formula, symmetry, system, method, remark, result
CaAgSeF, #129, -, r²SCAN, has imaginary modes, minimum phonon frequency (negative if imaginary) -14 cm^-1; highest phonon frequency ω_max 412 cm^-1; frequency of the uppermost LO branch as q → 0 412 cm^-1
V8N, #136, evaluated at temperature T = 300 K, r²SCAN, -, median mean free path (MFP) of heat-conducting phonons 57 nm; median heat-carrier speed 3.0 km s⁻¹; median relaxation time τ of the heat carriers 22 ps
MnPd2O6, #162, evaluated at temperature T = 600 K, r2SCAN+rVV10, -, median mean free path (MFP) of heat-conducting phonons 58 nm; median heat-carrier speed 4.3 km s⁻¹; median relaxation time τ of the heat carriers 11 ps
GdMoO4F, P21/c, at 600 K, r²SCAN, -, upper cut-off frequency enclosing 50% of the integrated spectral thermal conductivity κ(ω) for 100 nm grains 53 cm^-1; upper cut-off frequency enclosing 90% of the integrated spectral thermal conductivity κ(ω) for 100 nm grains 788 cm^-1
CuMg2InSe4, #8, evaluated at temperature T = 300 K, r2SCAN+rVV10, -, upper cut-off frequency enclosing 50% of the integrated spectral thermal conductivity κ(ω) for 100 nm grains 48 cm^-1; upper cut-off frequency enclosing 90% of the integrated spectral thermal conductivity κ(ω) for 100 nm grains 95 cm^-1
CuRuF7, #74, -, r2SCAN and HSE06, -, strongest IR peak position 590 cm^-1; maximum IR mode intensity 853 km/mol; sum of infrared (IR) band intensities 2569 km/mol; highest infrared-active longitudinal optical mode frequency 747 cm^-1
Ba3Al2P4, C2/c, at 300 K, r2SCAN+rVV10, -, lattice thermal conductivity (kL) 2.1 W/m-K; isotopically pure lattice thermal conductivity 2.1 W/m-K; phonon thermal conductivity κph in grains of size 100 nm 1.3 W/m-K; lattice thermal diffusivity (D_lat) 1.5 mm²/s; CV 1.37 MJ/(m³ K); anharmonic phonon linewidth as a percentage of phonon frequency (weighted by heat capacity) 1.8
Ca4Se3S, #123, evaluated at temperature T = 600 K, r2SCAN+rVV10, -, lattice thermal conductivity (kL) 6.1 W/m-K; isotopically pure lattice thermal conductivity 6.3 W/m-K; phonon thermal conductivity κph in grains of size 100 nm 4.1 W/m-K; lattice thermal diffusivity (D_lat) 3.8 mm²/s; CV 1.63 MJ/(m³ K); anharmonic phonon linewidth as a percentage of phonon frequency (weighted by heat capacity) 2.3
Sb2OSeS, C2/m, -, HSE06 + spin-orbit coupling, -, intrinsic carrier concentration ni at T = 900 K 1.1e+16 cm^-3
CaAu2Ge2, #139, calcium 2p3/2 core state, HSE, -, XPS binding energy referenced to EF 345.66 eV
CaNb4O11, #182, -, r²SCAN, -, mean longitudinal optical phonon energy 81 meV
BiAlRuO6, #102, -, r²SCAN, -, mean onsite force constant of the bismuth atoms 388 N/m; mean onsite force constant of the aluminum atoms 231 N/m; mean onsite force constant of the ruthenium atoms 552 N/m; mean onsite force constant of the oxygen atoms 223 N/m
BaNi2S4, #11, mobile electrons, HSE06 + spin-orbit coupling, -, thermoelectric power (TEP) at 900 K with doping of 1e+18 per cubic centimetre -700 uV/K; thermoelectric power (TEP) at 900 K with doping of 1e+19 per cubic centimetre -502 uV/K; thermoelectric power (TEP) at 900 K with doping of 1e+20 per cubic centimetre -306 uV/K; thermoelectric power (TEP) at 900 K with doping of 1e+21 per cubic centimetre -125 uV/K
Ca2BiVO6, #36, -, r²SCAN, -, na 1.898; refractive index nb (E ∥ b) 1.922; refractive index for light polarized along the c axis 2.063
W(PO4)F, #15, -, r2SCAN+U, -, highest phonon frequency ω_max 1213 cm^-1; frequency of the uppermost LO branch as q → 0 1197 cm^-1; mean phonon frequency 463 cm^-1; first-moment Debye temperature 889 K; maximum phonon gap 327 cm^-1; vibrational energy at 0 K 86.2 meV atom⁻¹
VO(S2O7)(SO4), #2, -, HSE, -, ε_inf 3.89; real part of the refractive index 1.97; birefringence Δn 0.577; sub-gap reflectivity R 0.107; electronic part of the polarisability (αel) 23.6 Å³ per formula unit